compound; space group; system; functional; remark; result
TaW2N3; P-6m2, no. 187; (11-20) surface plane, 5.8 Å thick film; rev-vdW-DF2; -; density of states within about 0.2 eV of the Fermi level 0.467 states/eV per atom
Nb3Sn; -; (111) film, about 7 Å thick, with Ga for the outermost Sn; PBE; -; density of states within about 0.2 eV of the Fermi level 1.312 states/eV per atom
HfTaS2Te2; P2/m; sheet, 2 layers; r2SCAN+rVV10; -; density of states within about 0.2 eV of the Fermi level 0.496 states/eV per atom
LaY; P6_3/mmc, no. 194; (10-10) surface plane, 12.7 Å thick film; r2SCAN; -; density of states within about 0.2 eV of the Fermi level 1.660 states/eV per atom
HfZrN2; P4/mmm; (110) surface, 4.5 Å film; PBE; -; density of states within about 0.2 eV of the Fermi level 0.460 states/eV per atom
Cu3Au-type PdCu3; -; (111) surface plane, 4.3 Å thick film; PW91; -; density of states within about 0.2 eV of the Fermi level 0.441 states/eV per atom
nickel monosilicide (NiSi); -; (001) film, thickness of about 8 Å, with substitution of the outermost Si by Ge; PBE; -; density of states within about 0.2 eV of the Fermi level 0.396 states/eV per atom
SrCu2Sb2; P4/nmm; -; r2SCAN; -; density of states within about 0.2 eV of the Fermi level 0.307 states/eV per atom
FeRh; -; (110) film, about 10 Å thick, with Zr for the outermost Fe; PBE; -; "density of states within about 0.2 eV of the Fermi level 1.014 states/eV per atom; spin polarisation near the Fermi level -40.32 %; largest spin moment on one atom 3.110 μB"
VOBr; Pmmn; sheet, 1 layer; LDA; -; "density of states within about 0.2 eV of the Fermi level 0.833 states/eV per atom; spin polarisation near the Fermi level 100 %; largest spin moment on one atom 2.113 μB"
La2GaAl2As; Imm2, no. 44; -; r2SCAN; -; density of states within about 0.2 eV of the Fermi level 0.207 states/eV per atom
nickel germanide (NiGe); R-3m, no. 166; (11-20) surface plane, 7.0 Å thick film; LDA; -; density of states within about 0.2 eV of the Fermi level 0.616 states/eV per atom
TiMoS4; Cm, no. 8; -; PBE+D3(BJ); -; density of states within about 0.2 eV of the Fermi level 0.574 states/eV per atom
sodium superoxide (NaO2); -; (010) film, thickness of about 8 Å, with substitution of the outermost O by S; PBEsol; doubtful; density of states within about 0.2 eV of the Fermi level 0.640 states/eV per atom
B31 manganese phosphide; -; (001) surface plane, 11.7 Å thick film; PBE; -; "density of states within about 0.2 eV of the Fermi level 0.552 states/eV per atom; spin polarisation near the Fermi level -36.29 %; largest spin moment on one atom 2.268 μB"
TaWGe2Si2; C2/m, no. 12; (100) surface plane, 16.4 Å thick film; PBE; -; density of states within about 0.2 eV of the Fermi level 0.494 states/eV per atom
LaAgAl3; I4mm, no. 107; (100) surface plane, 10.9 Å thick film; PBE; -; density of states within about 0.2 eV of the Fermi level 0.518 states/eV per atom
Zn2Al3; -; (010) film, about 14 Å thick ({110} on the underlying cubic axes), with In for the outermost Al; PBE; doubtful; density of states within about 0.2 eV of the Fermi level 0.386 states/eV per atom
Re2AlB2; Cmmm, no. 65; (110) surface plane, 11.7 Å thick film; LDA; -; density of states within about 0.2 eV of the Fermi level 0.497 states/eV per atom
Ru2CoNi; Pmmm, no. 47; (110) surface plane, 8.4 Å thick film; r2SCAN; -; "density of states within about 0.2 eV of the Fermi level 1.124 states/eV per atom; spin polarisation near the Fermi level -4.11 %; largest spin moment on one atom 1.868 μB"
TaWMoS6; Cm, no. 8; sheet, number of layers: 2; LDA; -; density of states within about 0.2 eV of the Fermi level 0.360 states/eV per atom
B1 tantalum carbide; -; (001) surface plane, 8.9 Å thick film; revPBE; -; density of states within about 0.2 eV of the Fermi level 0.305 states/eV per atom
Ge4Si3C; Cm; (010) surface, 7.5 Å film; LDA; -; density of states within about 0.2 eV of the Fermi level 0.126 states/eV per atom
rock-salt lanthanum monoselenide; -; (001) surface plane, 12.2 Å thick film; PBE; -; density of states within about 0.2 eV of the Fermi level 0.661 states/eV per atom